According to HSE06+D3(BJ)//r2SCAN+rVV10, a 6-atom Ru cluster on α-cristobalite SiO2(101) at 4.9 Cl nm⁻² (lowest-energy structure found, unreacted with the surface) (remark: the same calculation in r2SCAN+rVV10 missed its lab check; may include a change of the surface itself; rests on an intact structure that is metastable against reacting with the surface) has a binding energy per atom against isolated adatoms (positive if bound) of 2.18 eV, a binding energy per atom against free atoms (positive if bound) of 2.96 eV and an energy to split into adsorbed clusters of 4 and 2 atoms of 5.08 eV. At the PBEsol level, a 3-atom Mg nanocluster on a single-layer 1T-PtSe2 nanosheet (lowest-energy structure found, unreacted with the surface) (remark: the same calculation in r2SCAN+rVV10 missed its lab check; rests on an intact structure that is metastable against reacting with the surface) shows a binding energy per atom against isolated adatoms (positive if bound) of 0.10 eV, an energy to detach one atom as an isolated adatom of 0.30 eV, an energy per atom relative to the bulk metal of 0.66 eV and a binding energy per atom against free atoms (positive if bound) of 1.06 eV. According to PBEsol, an adsorbed antimony cluster of 2 atoms on the clean Ta-terminated θ-TaN(0001) surface (lowest-energy structure found, unreacted with the surface) (remark: the same calculation in r2SCAN+rVV10 missed its lab check) has a binding energy per atom against isolated adatoms (positive if bound) of -0.19 eV, an energy to detach one atom as an isolated adatom of -0.38 eV and a binding energy per atom against free atoms (positive if bound) of 5.11 eV. According to HSE06+D3(BJ)//r2SCAN+rVV10, Ta_2 cluster on monolayer MoTe2 (lowest-energy structure found, unreacted with the surface) (remark: the same calculation in r2SCAN+rVV10 missed its lab check; rests on an intact structure that is metastable against reacting with the surface) has a binding energy per atom against isolated adatoms (positive if bound) of 1.11 eV and an energy to detach one atom as an isolated adatom of 2.22 eV. According to r2SCAN+rVV10, a 3-atom Zn cluster on bare RuO2(110) (lowest form found, unreacted with the surface) (remark: this method missed its lab check; a much lower form may have been missed; the slab's magnetism may be an artefact; a cluster changed between flat and heaped in this method; the heaped form may be barely stable, or a saddle) has a binding energy per atom against isolated adatoms (positive if bound) of 0.52 eV, an energy to detach one atom as an isolated adatom of 0.32 eV, an energy per atom relative to the bulk metal of -0.11 eV and a binding energy per atom against free atoms (positive if bound) of 1.79 eV. At the PBEsol level, zinc cluster (n = 3) on a bare TiN(100) substrate (lowest-energy structure found, unreacted with the surface) (remark: the same calculation in r2SCAN+rVV10 missed its lab check) shows a binding energy per atom against isolated adatoms (positive if bound) of 0.35 eV, an energy to detach one atom as an isolated adatom of 0.66 eV, an energy per atom relative to the bulk metal of 0.92 eV and a binding energy per atom against free atoms (positive if bound) of 0.66 eV. According to HSE06+D3(BJ)//r2SCAN+rVV10, zinc cluster (n = 2) on a bare GaN(10-10) substrate (lowest-energy structure found, unreacted with the surface) (remark: the same calculation in r2SCAN+rVV10 missed its lab check) has a binding energy per atom against isolated adatoms (positive if bound) of -0.05 eV, an energy to detach one atom as an isolated adatom of -0.09 eV and a binding energy per atom against free atoms (positive if bound) of 1.05 eV. According to PBEsol, a 3-atom Rh cluster adsorbed on H-passivated Ge(100)-2×1, one H bonded to every dimer atom (putative ground state, reactive adsorption included) (remark: the same calculation in r2SCAN+rVV10 missed its lab check; an atom lies within the surface; includes the cost of raising sunken adatoms to the surface; it reacts with the surface, and a lower structure may well be missing) has a binding energy per atom against isolated adatoms (positive if bound) of 0.84 eV. At the HSE06+D3(BJ)//r2SCAN+rVV10 level, Ti_4 cluster on monolayer MoSe2 (lowest-energy structure found, unreacted with the surface) (remark: the same calculation in r2SCAN+rVV10 missed its lab check; rests on an intact structure that is metastable against reacting with the surface) shows a binding energy per atom against isolated adatoms (positive if bound) of 0.79 eV, a binding energy per atom against free atoms (positive if bound) of 2.82 eV and an energy to split into adsorbed clusters of 2 and 2 atoms of 1.78 eV. According to PBEsol, antimony cluster (n = 5) on a bare TiC(100) substrate (lowest-energy structure found, unreacted with the surface) (remark: the same calculation in r2SCAN+rVV10 missed its lab check) has a binding energy per atom against isolated adatoms (positive if bound) of 0.53 eV, an energy to detach one atom as an isolated adatom of 0.37 eV, a binding energy per atom against free atoms (positive if bound) of 3.56 eV and an energy to split into adsorbed clusters of 3 and 2 atoms of 0.11 eV. According to rev-vdW-DF2, gold cluster (n = 6) on a bare InP(110) substrate (lowest-energy structure found, unreacted with the surface) (remark: the same calculation in r2SCAN+rVV10 missed its lab check; rests on an intact structure that is metastable against reacting with the surface; the flat form isn't level) has a binding energy per atom against isolated adatoms (positive if bound) of 0.55 eV, an energy per atom relative to the bulk metal of 0.46 eV, a binding energy per atom against free atoms (positive if bound) of 2.91 eV, an energy to split into adsorbed clusters of 4 and 2 atoms of 0.26 eV and an energy to split into adsorbed clusters of 3 and 3 atoms of 0.36 eV. According to PBEsol, a 6-atom Co cluster on bare hexagonal La2O3(0001) (lowest form found, unreacted with the surface) (remark: the same calculation in r2SCAN+rVV10 missed its lab check) has a binding energy per atom against isolated adatoms (positive if bound) of 2.28 eV, an energy to detach one atom as an isolated adatom of 2.82 eV, an energy per atom relative to the bulk metal of 1.81 eV, a binding energy per atom against free atoms (positive if bound) of 4.01 eV, an energy to split into adsorbed clusters of 4 and 2 atoms of 2.69 eV and an energy to split into adsorbed clusters of 3 and 3 atoms of 2.33 eV. According to RPBE, antimony cluster containing 5 atoms, supported on aluminum(111) (lowest-energy structure found, unreacted with the surface) (remark: the same calculation in r2SCAN+rVV10 missed its lab check) has a binding energy per atom against isolated adatoms (positive if bound) of -0.24 eV, an energy to detach one atom as an isolated adatom of -0.31 eV, a binding energy per atom against free atoms (positive if bound) of 2.60 eV and an energy to split into adsorbed clusters of 3 and 2 atoms of -0.33 eV. According to r2SCAN+rVV10, a 5-atom Bi cluster on Si(111), with one CH3 on each top Si atom (lowest form found, unreacted with the surface) (remark: this method missed its lab check) has a binding energy per atom against isolated adatoms (positive if bound) of 1.79 eV, an energy to detach one atom as an isolated adatom of 1.28 eV, a binding energy per atom against free atoms (positive if bound) of 1.95 eV and an energy to split into adsorbed clusters of 3 and 2 atoms of 2.41 eV. At the PBEsol level, a 3-atom Sn cluster on bare β-Si3N4(0001) (lowest-energy structure found, unreacted with the surface) (remark: the same calculation in r2SCAN+rVV10 missed its lab check; a cluster changed between flat and heaped in this method; the surface is metastable, as it has a lower form) shows a binding energy per atom against isolated adatoms (positive if bound) of 0.39 eV and an energy to detach one atom as an isolated adatom of 0.71 eV. At the r2SCAN+rVV10 level, rhenium cluster containing 4 atoms, supported on titanium(0001) (lowest-energy structure found, unreacted with the surface) (remark: this method missed its lab check; the slab's magnetism may be an artefact) shows a binding energy per atom against isolated adatoms (positive if bound) of 0.55 eV, an energy to detach one atom as an isolated adatom of 1.14 eV, an energy per atom relative to the bulk metal of 1.20 eV, a binding energy per atom against free atoms (positive if bound) of 6.76 eV and an energy to split into adsorbed clusters of 2 and 2 atoms of 1.34 eV. According to HSE06+D3(BJ)//r2SCAN+rVV10, a 2-atom Bi cluster on bare rutile TiO2(110) (lowest form found, unreacted with the surface) (remark: the same calculation in r2SCAN+rVV10 missed its lab check; depends on the slab's thickness) has a binding energy per atom against isolated adatoms (positive if bound) of 0.75 eV, an energy to detach one atom as an isolated adatom of 1.50 eV and a binding energy per atom against free atoms (positive if bound) of 1.92 eV. At the rev-vdW-DF2 level, a 4-atom Pd cluster on monolayer 1T-HfS2 (lowest form found, unreacted with the surface) (remark: the same calculation in r2SCAN+rVV10 missed its lab check) shows a binding energy per atom against isolated adatoms (positive if bound) of -0.27 eV, an energy to detach one atom as an isolated adatom of -0.52 eV, an energy per atom relative to the bulk metal of 0.90 eV and a binding energy per atom against free atoms (positive if bound) of 3.13 eV.